r2SCAN ΔSCF gives a Ga atom (neighbours O at 1.83, 1.85, 1.86 and 1.88 Å; nearest metal Ga at 2.92 Å) in a-Ga2O3 (no defects, quench #5) (remark: not checked against measurements; a learned potential made the glass) a Ga 2p core-level binding energy shift relative to the Ga average in the defect-free film of 0.38 eV.

r2SCAN ΔSCF predicts that a Ga atom (neighbours O at 1.82, 1.85, 1.88 and 1.88 Å; nearest metal Zn at 2.81 Å) in a-InGaZnO (In:Ga:Zn = 1:4:1) (no defects, quench #6) (remark: not checked against measurements; a learned potential made the glass) has a Ga 2p core-level binding energy shift relative to the Ga average in the defect-free film of -0.14 eV.

r2SCAN ΔSCF on HSE06 geometries predicts that a Ga atom (bonded to 3 N at 1.90 Å; 2.1 Å from the defect's centre; 0.9 Å into the GaN from the interface at the Ga face (0001) of GaN) at an N vacancy with added H (charge +2; 1.4 Å into the GaN from the interface at the Ga face (0001) of GaN) in a stack of Al0.25Ga0.75N coherently grown on (0001)-oriented GaN (remark: atoms' shifts narrowly missed their lab check; one small model of the interface; the alloy is an ordered stand-in; the passivant doesn't stay bonded at the defect) has a Ga 2p core-level shift relative to the same atom in the defect-free structure of 1.31 eV.

r2SCAN ΔSCF predicts that a Li interstitial paired with a Si substitutional on As in zinc-blende GaAs (charge 0, atom: Ga with 1 Si at 2.42 Å, 3 As at 2.46 to 2.52 Å and 1 Li at 2.80 Å, 2.4 Å from the defect) (remark: such values missed their lab check, which had only other elements; one k-point can split like atoms by about 0.3 eV) has a binding-energy shift of the Ga 2p photoemission peak from its position in the defect-free material of -0.25 eV, an initial-state component of the gallium 2p XPS chemical shift, referenced to the defect-free host of -0.20 eV and a final-state relaxation contribution to the Ga 2p BE shift from the perfect-lattice value of -0.05 eV.

r2SCAN ΔSCF predicts that a Ga atom (neighbours O at 1.80, 1.85, 1.88 and 1.90 Å; nearest metal Ga at 3.18 Å) in amorphous In-Ga-Zn oxide (In:Ga:Zn = 2:3:1) (defect-free, quenched sample 5) (remark: not checked against measurements; a learned potential made the glass) has a Ga 2p core-level binding energy shift relative to the Ga average in the defect-free film of -0.17 eV.

HSE06 ΔSCF on r2SCAN geometries gives a Ga atom (neighbours O at 1.88, 1.88, 1.92 and 2.05 Å; H at 1.68 Å; nearest metal Zn at 3.12 Å; 1.68 Å from the defect) at an O vacancy with one H 2.3 Å away (charge -1; as H on metal; the missing O was bonded to 2 In and 2 Zn; the metals nearest to the vacant site are Zn at 1.6 Å, In at 1.8 Å, Zn at 1.9 Å, In at 2.3 Å and Ga at 3.4 Å) in a-InGaZnO4 model prepared by cooling at 270 K/ps (remark: not checked against measurements; a learned potential made the glass; it may ionize in a larger cell; metals trap two of the electrons, and in HSE06 such forms are almost never as stable as charge +1; without the cell's charged background, about 0.2 eV higher per unit of positive charge) a Ga 2p core-level binding energy shift relative to the Ga average in the defect-free film of -0.36 eV.

HSE06 ΔSCF on r2SCAN geometries gives a Ga atom (with a share of the trapped electrons; neighbours O at 1.89, 1.95 and 1.98 Å; nearest metal Ga at 2.64 Å; 1.38 Å from the defect) at an O vacancy (charge 0; the missing O was bonded to 3 Ga; nearest metals Ga at 1.4 Å, Ga at 1.5 Å, Ga at 2.8 Å, Ga at 3.4 Å and Ga at 3.6 Å) in amorphous Ga-Zn oxide (Ga:Zn = 2:1) (remark: not checked against measurements; a learned potential made the glass; includes a lasting rearrangement of the glass) a Ga 2p core-level binding energy shift relative to the Ga average in the defect-free film of -0.16 eV.

r2SCAN ΔSCF predicts that a Ga atom (neighbours O at 1.91, 1.92, 1.95 and 1.96 Å; H at 1.66 Å; nearest metal Ga at 3.17 Å; 1.66 Å from the defect) at interstitial H (charge -1; as H on metal; nearest metals Ga at 1.7 Å, In at 1.9 Å, Zn at 2.8 Å, Zn at 2.9 Å and Zn at 3.2 Å) in a-InGaZnO (In:Ga:Zn = 1:1:2) (remark: not checked against measurements; a learned potential made the glass; usually not the lowest form at this charge; without the cell's charged background, about 0.2 eV higher per unit of positive charge) has a Ga 2p core-level binding energy shift relative to the Ga average in the defect-free film of -0.04 eV.

HSE06 ΔSCF on r2SCAN geometries predicts that the nearest metal to an H on metal at an O vacancy holding two H (charge 0) in amorphous Ga-Zn mixed oxide with a molar Ga-to-Zn ratio of 1:2 (remark: not checked against measurements; a learned potential made the glass; some sites include a lasting rearrangement of the glass) has a Ga 2p binding energy minus its mean value in the defect-free film (averaged over 7 Ga sites) of 0.04 eV, a Ga 2p CLS (min. of 7 Ga sites, site BE minus average Ga BE in the defect-free film) of -0.23 eV, a ΔBE(Ga 2p) relative to the Ga mean in the defect-free film (max of 7 Ga sites) of 0.58 eV, a 1-sigma scatter of the Ga 2p core-electron binding energy shift (ΔCEBE) across 7 sites where the atom concerned is gallium of 0.26 eV, a Zn 2p binding energy minus its mean value in the defect-free film (averaged over 7 Zn sites) of 0.16 eV and a Zn 2p CLS (min. of 7 Zn sites, site BE minus average Zn BE in the defect-free film) of -0.45 eV.

r2SCAN ΔSCF predicts that a Ga atom (with a share of the trapped electrons; neighbours O at 1.85, 1.88 and 1.88 Å; nearest metal In at 2.54 Å; 2.83 Å from the defect) at an O vacancy holding one H (charge -1; as H on metal; the missing O was bonded to 3 In and 1 Ga; nearest metals Ga at 1.8 Å, In at 2.2 Å, In at 2.4 Å, In at 2.7 Å and Ga at 2.8 Å) in amorphous In-Ga oxide (In:Ga = 1:2) (remark: not checked against measurements; a learned potential made the glass; metals trap two of the electrons, and in HSE06 such forms are almost never as stable as charge +1; includes a lasting rearrangement of the glass; without the cell's charged background, about 0.2 eV higher per unit of positive charge) has a Ga 2p core-level binding energy shift relative to the Ga average in the defect-free film of -0.67 eV.

r2SCAN ΔSCF on HSE06 geometries gives a Ga atom (bonded to 4 Sb at 2.63 to 2.67 Å; 6.7 Å into the GaSb from the interface) in a stack of Ga-terminated GaSb(001)/Al2O3 heterostructure (remark: atoms' shifts narrowly missed their lab check; one small model of the interface) a Ga 2p CLS vs. mean BE inside GaSb of 0.02 eV.

r2SCAN ΔSCF gives a Ga atom (neighbours O at 1.88, 1.88, 1.95, 2.02 and 2.08 Å; nearest metal Ga at 2.78 Å; 3.63 Å from the defect) at an O vacancy (charge +2; the missing O was bonded to 1 In and 3 Ga; nearest metals In at 2.0 Å, Ga at 2.3 Å, Ga at 2.3 Å, Ga at 2.6 Å and Ga at 3.4 Å) in amorphous In-Ga-Zn oxide (In:Ga:Zn = 1:2:1) (remark: not checked against measurements; a learned potential made the glass; includes a lasting rearrangement of the glass; without the cell's charged background, about 0.2 eV higher per unit of positive charge) a Ga 2p core-level binding energy shift relative to the Ga average in the defect-free film of 0.53 eV.

r2SCAN ΔSCF gives a Ga atom (neighbours O at 1.80, 1.83, 1.84 and 1.99 Å; nearest metal In at 2.89 Å; 2.34 Å from the defect) at an O vacancy (charge +2; the missing O was bonded to 2 In and 1 Ga; nearest metals Ga at 2.3 Å, In at 2.5 Å, In at 2.6 Å, Zn at 2.9 Å and In at 3.1 Å) in a-InGaZnO (In:Ga:Zn = 3:2:1) (remark: not checked against measurements; a learned potential made the glass; without the cell's charged background, about 0.2 eV higher per unit of positive charge) a Ga 2p core-level binding energy shift relative to the Ga average in the defect-free film of 0.09 eV.

HSE06 ΔSCF on r2SCAN geometries predicts that a Ga atom (neighbours O at 1.84, 1.94, 1.95, 1.99 and 2.11 Å; nearest metal Zn at 2.90 Å) in amorphous Ga-Zn oxide (Ga:Zn = 1:5) (defect-free, quenched sample 3) (remark: not checked against measurements; a learned potential made the glass) has a Ga 2p core-level binding energy shift relative to the Ga average in the defect-free film of 0.11 eV.

r2SCAN ΔSCF predicts that a Ge substitutional on Al paired with a Ga substitutional on Al in 2H-AlN (charge -1, atom: Ga with 4 N at 1.94 to 1.96 Å, part of the defect) (remark: such values missed their lab check, which had only other elements) has a ΔE_B(Ga 2p) relative to Ga_Al (q = 0) of -0.35 eV, a Ga 2p initial-state CLS vs. Ga_Al (q = 0) of -0.32 eV and a final-state component of the Ga 2p CLS (vs. Ga_Al with q = 0) of -0.03 eV.

r2SCAN ΔSCF gives a Ga atom (with a share of the trapped electrons; neighbours O at 1.90, 1.90 and 1.97 Å; nearest metal In at 2.71 Å; 1.44 Å from the defect) at an O vacancy with one H 2.1 Å away (charge -1; as H on metal; the missing O was bonded to 1 In and 2 Ga; the metals nearest to the vacant site are Ga at 1.4 Å, In at 1.7 Å, Ga at 2.5 Å, Ga at 3.4 Å and Ga at 3.4 Å) in amorphous In-Ga mixed oxide with a molar In-to-Ga ratio of 1:1 (remark: not checked against measurements; a learned potential made the glass; the structure isn't a minimum in HSE06; metals trap two of the electrons, and in HSE06 such forms are almost never as stable as charge +1; without the cell's charged background, about 0.2 eV higher per unit of positive charge) a Ga 2p core-level binding energy shift relative to the Ga average in the defect-free film of -0.44 eV.

LAK ΔSCF on r2SCAN geometries gives a Ga atom (with a share of the trapped electrons; neighbours O at 1.86, 1.91 and 1.96 Å; nearest metal In at 2.78 Å; 4.8 Å from the defect) at an O vacancy holding one H (charge -1; as H on metal; the missing O was bonded to 3 In; nearest metals In at 2.0 Å, In at 2.1 Å, In at 2.3 Å, In at 3.1 Å and In at 3.3 Å) in a-InGaZnO (In:Ga:Zn = 4:1:1) (remark: not checked against measurements; a learned potential made the glass; metals trap two of the electrons, and in HSE06 such forms are almost never as stable as charge +1; includes a lasting rearrangement of the glass; without the cell's charged background, about 0.2 eV higher per unit of positive charge) a Ga 2p core-level binding energy shift relative to the Ga average in the defect-free film of -0.24 eV.

r2SCAN ΔSCF on HSE06 geometries predicts that a Ga atom (bonded to 4 N at 1.87 to 1.99 Å; 3.0 Å from the defect's centre; 1.4 Å into the GaN from the interface at the N face (000-1) of GaN) at a Si dangling bond (backed by three N) (charge 0; spin moment 1 μB; 1.0 Å into the amorphous Si3N4 from the interface at the N face (000-1) of GaN) in a stack of GaN capped with Si3N4 on its polar surfaces (remark: atoms' shifts narrowly missed their lab check; one small model of the interface; the mean of any spin-split line) has a Ga 2p core-level shift relative to the same atom in the defect-free structure of -0.02 eV.

HSE06 ΔSCF on r2SCAN geometries predicts that a Ga atom (with a share of the trapped electrons; neighbours O at 1.88, 1.90 and 1.92 Å; nearest metal In at 2.58 Å; 1.55 Å from the defect) at an O vacancy with one H 4.2 Å away (charge -1; as H on metal; the missing O was bonded to 1 In and 3 Zn; the metals nearest to the vacant site are Ga at 1.5 Å, In at 1.8 Å, Zn at 2.5 Å, Zn at 2.6 Å and Zn at 3.3 Å) in a-InGaZnO (In:Ga:Zn = 1:1:4) (remark: not checked against measurements; a learned potential made the glass; metals trap two of the electrons, and in HSE06 such forms are almost never as stable as charge +1; without the cell's charged background, about 0.2 eV higher per unit of positive charge) has a Ga 2p core-level binding energy shift relative to the Ga average in the defect-free film of -0.30 eV.

PBEsol ΔSCF on HSE06 geometries gives a Ga atom (bonded to 2 N at 1.89 to 1.95 Å and 2 O at 1.96 to 2.00 Å; 2.0 Å from the defect's centre; 0.8 Å into the GaN from the interface at the Ga face (0001) of GaN) at an N vacancy (charge +1; 1.3 Å into the GaN from the interface at the Ga face (0001) of GaN) in a stack of GaN capped with SiO2 on its polar surfaces (remark: atoms' shifts narrowly missed their lab check; one small model of the interface; atoms move off their sites) a Ga 2p core-level shift relative to the mean binding energy inside defect-free GaN of 1.32 eV, a Ga 2p binding energy shift due to initial-state effects, relative to the line averaged over the GaN interior before the defect is introduced of 1.01 eV and a final-state contribution to the Ga 2p binding-energy shift relative to the mean line inside defect-free GaN of 0.31 eV.

PBEsol ΔSCF on HSE06 geometries predicts that a Ga atom (bonded to 4 O at 1.75 to 1.94 Å; 3.3 Å from the defect's centre; 4.8 Å into the amorphous InGaZnO4 from the interface) at an O vacancy with added H (charge +3; 2.4 Å into the amorphous InGaZnO4 from the interface) in a stack of amorphous InGaZnO4 with an amorphous SiO2 overlayer (model #2) (remark: atoms' shifts narrowly missed their lab check; one small model of the interface; includes a wider rearrangement of the stack; an unsure alignment; atoms move off their sites; the passivant doesn't stay bonded at the defect) has a Ga 2p core-level shift with respect to the mean binding energy in the interior of a-InGaZnO4 without the defect of 0.62 eV, a Ga 2p core-level shift in the initial-state approximation, relative to the average for atoms inside the amorphous InGaZnO4 in the absence of the defect of 0.67 eV and a final-state contribution to the Ga 2p core-level shift relative to the mean line inside defect-free amorphous InGaZnO4 of -0.05 eV.

r2SCAN ΔSCF gives a Ga atom (neighbours O at 1.82, 1.83, 1.86 and 1.88 Å; nearest metal Ga at 2.82 Å; 1.96 Å from the defect) at an O vacancy (charge +2; the missing O was bonded to 3 Ga; nearest metals Ga at 2.0 Å, Ga at 2.1 Å, Ga at 2.7 Å, Ga at 2.7 Å and Zn at 3.2 Å) in amorphous Ga-Zn mixed oxide with a molar Ga-to-Zn ratio of 5:1 (remark: not checked against measurements; a learned potential made the glass; without the cell's charged background, about 0.2 eV higher per unit of positive charge) a Ga 2p core-level binding energy shift relative to the Ga average in the defect-free film of 0.23 eV.

HSE06 ΔSCF predicts that a Ga atom (bonded to 4 O at 1.81 to 2.19 Å; 3.0 Å from the defect's centre; 4.3 Å into the β-Ga2O3 from the interface) at an O vacancy (charge +2; 3.1 Å into the β-Ga2O3 from the interface) in a stack of β-Ga2O3(-201) capped with amorphous Al2O3 (remark: atoms' shifts narrowly missed their lab check; one small model of the interface; the glass has partly ordered) has a Ga 2p CLS vs. the mean Ga 2p line in pristine β-Ga2O3 of 1.10 eV.

PBEsol ΔSCF on HSE06 geometries gives a Ga atom (bonded to 1 O at 1.85 Å and 2 As at 2.35 to 2.40 Å; 0.0 Å from the defect's centre; 1.1 Å into the GaAs from the interface) at a Ga dangling bond (backed by two As and one O) (charge +1; 1.1 Å into the GaAs from the interface) in a stack of Al2O3 on Ga-terminated GaAs(001) (remark: atoms' shifts narrowly missed their lab check; one small model of the interface) a Ga 2p core-level shift relative to the same atom in the defect-free structure of 0.86 eV, a ΔE_B^initial(Ga 2p) vs. the same atom without the defect of 0.99 eV and a core-hole screening contribution to the Ga 2p shift with respect to the same atom in the absence of the defect of -0.13 eV.